Calculated properties

compound & symmetry & case & method & remark & result \\
\hline
Ba2MnNbO6 & No. 225 & - & r2SCAN & not the ground state & magnetization M 0.40 μB/atom \\
C6H5AsO3 & P21/m & at 1 GPa & HSE06+D3 & doubtful: two programs disagree under rVV10 & me* 1.79 m₀ \\